Simulation summary

## gaseous CHI3, name: triiodomethane
binary-encounter-Bethe (BEB) theory on Hartree-Fock orbitals with an ωB97M-V threshold results
remark: this method missed its lab check
maximum total ionisation cross section by electron impact: 17.5 Å²

## clean (111) surface of copper, N atom (in CH3N; bonded to C, and to 3 Cu of the surface) of the adsorbed product of the step NMe2* → NMe* + CH3* (earlier: NMe2 is adsorbed alone), at a coverage of 1.14/nm²
RPBE ΔSCF on r2SCAN+rVV10 geometries results
remark: its lab check passed, but had no case like this; the product may have lower forms
N 1s core-level binding energy (CLBE, Fermi-level reference, aligned to one measured peak): 396.58 eV

## amorphous In-Zn oxide (In:Zn = 5:1), O atom (neighbours In at 2.10 Å (which has 5 O), In at 2.11 Å (6 O), In at 2.19 Å (6 O); 2.38 Å from the defect) at interstitial H (charge -1; as H on metal; nearest metals In at 1.8 Å, In at 2.1 Å, In at 2.8 Å, In at 3.1 Å and In at 3.2 Å)
DFT (r2SCAN) results
remark: not checked against measurements; a learned potential made the glass; usually not the lowest form at this charge; without the cell's charged background, about 0.2 eV higher per unit of positive charge; with the core hole its sign may differ
O 1s BE shift (initial state only) vs. mean O BE of the defect-free film: -0.89 eV
initial-state ΔBE(O 1s) vs. the same atom without the defect: -0.99 eV

## Al0.75Sc0.25N:Be,O (rock salt, Be cation fraction 8.33%, O anion fraction 8.33%), zero stress, one Al32Sc12Be4N44O4 special quasirandom structure (SQS)
r2SCAN+rVV10 results
remark: this method missed its lab check
total energy difference with respect to the wurtzite phase: 162.1 meV per formula unit

## SiH(CH3)3* on hfac-precovered Ir(111) (1.9 hfac/nm²), 1.61 nm² cell, hfac: hexafluoroacetylacetonate
r2SCAN+rVV10//rev-vdW-DF2 results
remark: the same calculation in rev-vdW-DF2 missed its lab check on clean surfaces
ΔE_ads (negative for stable adsorption): -1.15 eV

## NH2/NH-terminated β-Si3N4(0001) with 6.0 NH2 nm⁻² and 6.0 NH nm⁻², O atom (bonded to C and Hf; one of 4 alike) of intact adsorbed Hf(OEt)4, at a coverage of 0.67/nm²
PBEsol ΔSCF on r2SCAN+rVV10 geometries results
remark: not checked against measurements
core-level O 1s binding-energy shift (relative to O bonded to C and Hf in gaseous Hf(OEt)4, a mean over 4 such atoms): -1.46 eV

## aluminium nitride, Y on the Al site complexed with a vacancy on the N sublattice, charge -1, spin 1, about Cs symmetry, nucleus: N with 4 Al at 1.88 to 1.91 Å, 4.2 Å from the atom with the most spin, mean of 2 alike
r2SCAN on HSE06 geometries results
remark: the ground state is unsure
¹⁴N nuclear quadrupole coupling constant: 0.12 MHz
net unpaired spin inside the atomic Voronoi polyhedron: 0.033 electrons

## BCl3 on the clean rutile GeO2(110) surface, molecular adsorption, coverage 0.93 nm⁻²
r2SCAN+rVV10 results
remark: at best metastable, as a reacted form is lower in r2SCAN+rVV10
energy cost of deforming the surface to its adsorbed geometry: 0.05 eV
adsorbate distortion energy: 0.02 eV
adsorbate-surface interaction energy E_int at the adsorbed geometry: -0.81 eV
nonlocal dispersion component of E_ads: -0.39 eV
zero-point energy change upon adsorption (ΔZPE): 0.02 eV
maximum harmonic frequency of the adsorbate: 988 cm-1

## extra titanium atom in fluorosilicate glass (SiOF) with F content of 7%, q = +2, E_F = E_g/2 above the VBM, average of the lowest-energy sites of all cells
HSE06 on r2SCAN geometries results
remark: not checked against measurements; the glass is a bond-switching model
insertion energy relative to an isolated Ti atom: -3.68 eV

## α-aluminum(III) oxide, Zn on the Al site complexed with a vacancy on the O sublattice, charge 0, spin 1/2, about C1 symmetry, nucleus: O with 3 Al at 1.80 to 1.94 Å and 1 Zn at 2.17 Å, 2.17 Å from the atom with the most spin
r2SCAN on HSE06 geometries results
remark: the sign means little, as η is near 1
oxygen-17 quadrupole coupling constant (QCC): 2.61 MHz

## ZrO2:Sn (Pca2₁, Sn on 6.25% of cation sites), (111) film, -2% biaxial strain, Zr30Sn2O64 SQS cell, homogeneous polarization switching with polar and spacer layers interchanged
DFT (r2SCAN) results
remark: not checked against measurements
polarization reversal barrier: 29.8 meV per formula unit
reaction energy of polarization switching, E_final − E_initial, without dopant rearrangement: 0.0 meV per formula unit
P_sp (half the switching charge along c): 55.1 μC/cm²

## bare Ru(0001), C atom (bonded to H and 2 C, and to 2 Ru of the surface) of intact adsorbed Mo(C6H6)2, coverage 0.99 per nm²
PBEsol ΔSCF on r2SCAN+rVV10 geometries results
remark: not checked against measurements; partly dissociated, with a bond stretched by over 18%; at best metastable, as a reacted form is lower
core-level C 1s binding-energy shift (relative to C bonded to H, 2 C and Mo in gaseous Mo(C6H6)2, after adding the adsorbate-free surface's work function): -0.11 eV

## cubic scandium trialuminide [Pm-3m, no. 221], randomly placed interstitial B atoms, 5.8 defects per 100 lattice sites, static lattice, directionally averaged
PBEsol + Kubo-Greenwood results
remark: not checked against measurements
ρ_0: 48.5 μΩ-cm
residual resistivity per unit defect concentration: 8.4 μΩ cm per % of sites

## (100) surface of HfF4, ligand transfer F* + GaCl3 → Cl* + GaFCl2, which hands Cl to a top Hf atom (originally bonded to 6 F), in-plane supercell area: 1.52 nm2
ωB97M-V//r2SCAN+rVV10 results
remark: not checked against measurements
pre-reaction adsorption energy, negative for a bound state: -1.36 eV
ΔE_r from isolated reactants to desorbed products: 0.59 eV
energy of reaction from the isolated reactants to the adsorbed products, without desorption: -1.00 eV
desorption energy (E_des) of the gas-phase product: 1.59 eV

## hexagonal vanadium aluminium carbide [P6_3/mmc, no. 194], K on the Al site
DFT (r2SCAN) results
remark: not checked against measurements
defect formation energy of dissolved K, chemical potentials fixed by bulk K and bulk Al: 6.22 eV

## H-elimination step cyclo[CCHCH(O)CH2CH2CH]* → cyclo[CCCH2CH2CH(O)CH]* + H* on an W(110) slab
non-spin-polarized r2SCAN+rVV10//rev-vdW-DF2 in VASP results
remark: the same calculation in rev-vdW-DF2 missed its lab check; these minima needn't be the lowest
forward activation energy from the local minimum immediately preceding the transition state: 0.288 eV
reverse barrier from the local minimum just after the transition state: 1.292 eV

## Ge(100)-(2×1), with one SH and one H on each dimer, and every SH on the same side of the row, band of the rock of CH3 bonded to N (the 2nd highest in wavenumber of 3 such; 3 modes per cell) at the reacting site after the step S-H* + Hf(NMe2)4 → S-Hf(NMe2)3* + HNMe2, 1.3 nm² cell
DFT (PBEsol) results
remark: not checked against measurements; the product may have lower forms; rough, from few k-points
I_IR per cell (in-plane, x + y): 5.9 km/mol

## InGaZnO4 (amorphous, low density, 4.75 g/cm³), O atom (bonded to 1 In, 1 Ga and 1 Zn; 3.28 Å from the defect) at an O vacancy (charge +2; the missing O was bonded to 2 Ga and 2 Zn; nearest metals Ga at 1.7 Å, Zn at 2.1 Å, Ga at 2.5 Å, Zn at 2.7 Å and Ga at 3.1 Å)
LAK on r2SCAN geometries results
remark: such values missed their lab check; a learned potential made the glass; includes a lasting rearrangement of the glass
C_Q(¹⁷O): 4.34 MHz

## outward diffusion of O at the Mo/Si-terminated tetragonal MoSi2(110) surface, the most weakly bound atom of an adsorbed layer of 9.3 O atoms/nm² (5 per cell), with the others left on the surface, from its most stable site 2.15 to 4.3 Å deep to that up to 2.15 Å deep
BEEF-vdW on rescaled rev-vdW-DF2 geometries results
remark: not checked against measurements; the saddle leads to a state with a displaced host atom; not the effective barrier, as the route passes a lower minimum that would trap the atom
saddle-point energy relative to the initial site, ZPE not included: 0.35 eV

## magnesium monoxide, C on the O site
DFT (r2SCAN) results
remark: the spin is unsure
number of unpaired electrons in the +6 charge state: 0.0

## non-crystalline In-Ga oxide of metal composition In:Ga = 3:1, Ga atom (bonded to 5 O at 1.90 to 2.07 Å), no defects, quench #8
LAK on r2SCAN geometries results
remark: such values missed their lab check; a learned potential made the glass
⁷¹Ga NMR quadrupolar coupling parameter C_Q: -12.8 MHz

## single N atom on freestanding graphene with one O-substituted nanopore (six-carbon ring removed, all 6 rim C atoms replaced)
RPBE-D3(0) on r2SCAN+rVV10 geometries results
remark: r2SCAN+rVV10 missed the one such barrier measured; bonds of the sheet break open; partly strain, at r2SCAN+rVV10's lattice constant
energy of the membrane-crossing transition state relative to the separated atom and sheet: -1.59 eV
energy of the penetration transition state referenced to ½ N2: 3.44 eV
penetration TS energy referenced to an adatom on the defect-free sheet: -0.94 eV

## parallel-plate capacitor of wurtzite-type Al0.67Sc0.33N(0001) with both Mo(110) plates grounded, 8 cation planes thick, ordered alloy with zigzag chains of the rarer cation, bcc Mo strained to fit the film, single domain, with Si in place of all the outermost cations at its top interface, at the bottom electrode
PBEsol with a finer k-mesh on r2SCAN+rVV10 geometries results
remark: the same calculation in r2SCAN+rVV10 missed its lab check; an interface reacted; includes any change in the interface's bonding
Δφ_Bn on switching P from pointing toward the electrode to pointing away from it: -0.28 eV

## SiHI2 adsorbed on Si-terminated IrSi(011) (axes b < a < c) precovered with 4.4 PF3 per nm², periodic surface cell of 1.57 square nanometres
r2SCAN+rVV10//rev-vdW-DF2 results
remark: the same calculation in rev-vdW-DF2 missed its lab check on clean surfaces; an adsorbed state may be short-lived
formation energy relative to HI(g), SiH4(g) and H2(g): -1.64 eV
change in E_ads with respect to the pristine surface (positive = less strongly bound): 2.15 eV